Computed values

r2SCAN predicts that cubic Mn6TiO8 (#225) has a ρ_calc of 4.97 g/cm3, an E_hull (compound itself excluded from the hull) of 62 meV atom⁻¹ and a cohesive energy Ec of 5.27 eV per atom.

r2SCAN+rVV10 predicts that Ba2Sr3CaMg2Si4O16 (P3m1) has a ρ_calc of 4.61 g/cm3, an E_hull (compound itself excluded from the hull) of 7 meV atom⁻¹ and a cohesive energy Ec of 6.22 eV per atom.

r2SCAN gives zinc-blende Ge0.5Si0.5 a ρ_calc of 3.92 g/cm3 and a cohesive energy Ec of 4.26 eV per atom.

r2SCAN+rVV10 predicts that orthorhombic Hf2ReN5 (#58) has a ρ_calc of 8.19 g/cm3, an E_hull (compound itself excluded from the hull) of 115 meV atom⁻¹ and a cohesive energy Ec of 6.72 eV per atom.

r2SCAN gives triclinic ScHf7N10 (#1) a ρ_calc of 10.41 g/cm3, an E_hull (compound itself excluded from the hull) of 58 meV atom⁻¹, a cohesive energy Ec of 7.23 eV per atom and a DOS at the Fermi level of 0.13 per eV per atom.

r2SCAN+rVV10 gives orthorhombic CsAgTe (#63) a ρ_calc of 4.97 g/cm3, an E_hull (compound itself excluded from the hull) of 78 meV atom⁻¹ and a cohesive energy Ec of 2.83 eV per atom.

r2SCAN+rVV10 gives Ga2Te3 (Cc) a ρ_calc of 5.56 g/cm3, an E_hull (compound itself excluded from the hull) of -4 meV atom⁻¹ and a cohesive energy Ec of 3.10 eV per atom. Experimentally, Ga2Te3 (F-43m) has a cohesive energy of 3.04 eV per atom (heats of formation). Experimentally, Ga2Te3 (cubic, F-43m) has a density of 5.57 g/cm³ (298 K).

PBEsol gives hexagonal Pt2PbSn (#187) a ρ_calc of 14.21 g/cm3, an E_hull (compound itself excluded from the hull) of 22 meV atom⁻¹ and a DOS at the Fermi level of 0.41 per eV per atom.

r2SCAN+rVV10 predicts that orthorhombic BaPaHfSiN3 (#63) has a ρ_calc of 8.48 g/cm3, an E_hull (compound itself excluded from the hull) of 107 meV atom⁻¹, a cohesive energy Ec of 6.49 eV per atom and a DOS at the Fermi level of 0.07 per eV per atom.

r2SCAN gives triclinic LiHf6Zr10O29N (#1) a ρ_calc of 7.27 g/cm3 and a cohesive energy Ec of 7.41 eV per atom.

r2SCAN+U+rVV10 gives orthorhombic CoMnO4 (#26) a ρ_calc of 4.84 g/cm3 and an E_hull (compound itself excluded from the hull) of 145 meV atom⁻¹.

PBEsol predicts that tetragonal Pt2GaO6 (#136) has a ρ_calc of 9.79 g/cm3, an E_hull (compound itself excluded from the hull) of -15 meV atom⁻¹ and a DOS at the Fermi level of 0.57 per eV per atom.

r2SCAN gives orthorhombic LaAgO3 (#57) a ρ_calc of 6.53 g/cm3, an E_hull (compound itself excluded from the hull) of -8 meV atom⁻¹ and a cohesive energy Ec of 5.06 eV per atom.

r2SCAN predicts that WC-type molybdenum mononitride (#187) has a ρ_calc of 9.06 g/cm3, a cohesive energy Ec of 5.62 eV per atom and a DOS at the Fermi level of 0.528 per eV per atom. Experiment gives MoN (hexagonal) a density of 9.18 g/cm³ (theoretical (full) density).

r2SCAN+rVV10 predicts that monoclinic Sc2TeI4 (#12) has a ρ_calc of 4.74 g/cm3, an E_hull (compound itself excluded from the hull) of 49 meV atom⁻¹ and a cohesive energy Ec of 3.78 eV per atom.

r2SCAN predicts that cubic Mn31ReN32 (#221) has a ρ_calc of 6.56 g/cm3, an E_hull (compound itself excluded from the hull) of 22 meV atom⁻¹, a cohesive energy Ec of 4.63 eV per atom and a DOS at the Fermi level of 0.30 per eV per atom.

r2SCAN predicts that hexagonal RbAgIn2O4 (#194) has a ρ_calc of 6.67 g/cm3, an E_hull (compound itself excluded from the hull) of 1 meV atom⁻¹ and a cohesive energy Ec of 3.95 eV per atom.

PBEsol gives trigonal Sc6B8NF (#156) a ρ_calc of 3.82 g/cm3, an E_hull (compound itself excluded from the hull) of 27 meV atom⁻¹ and a DOS at the Fermi level of 0.27 per eV per atom.

r2SCAN predicts that monoclinic Mg2Ti5N8 (#12) has a ρ_calc of 4.34 g/cm3, an E_hull (compound itself excluded from the hull) of 43 meV atom⁻¹ and a cohesive energy Ec of 5.93 eV per atom.

r2SCAN predicts that trigonal Er6Ge2SiS14 (#143) has a ρ_calc of 5.65 g/cm3.

PBEsol gives orthorhombic K4GaNbN4 (#50) a ρ_calc of 3.44 g/cm3 and an E_hull (compound itself excluded from the hull) of 101 meV atom⁻¹.

r2SCAN gives monoclinic CoGeAs (#14) a ρ_calc of 7.58 g/cm3, an E_hull (compound itself excluded from the hull) of 60 meV atom⁻¹, a cohesive energy Ec of 3.94 eV per atom and a DOS at the Fermi level of 0.31 per eV per atom.

r2SCAN+rVV10 gives Bi4Cu8O4S7 (I4/mmm) a ρ_calc of 7.38 g/cm3, an E_hull (compound itself excluded from the hull) of 52 meV atom⁻¹, a cohesive energy Ec of 3.91 eV per atom and a DOS at the Fermi level of 0.38 per eV per atom.

r2SCAN gives Y5Ni2Bi (I4/mcm) a ρ_calc of 6.39 g/cm3, an E_hull (compound itself excluded from the hull) of 24 meV atom⁻¹, a cohesive energy Ec of 4.50 eV per atom and a DOS at the Fermi level of 0.85 per eV per atom.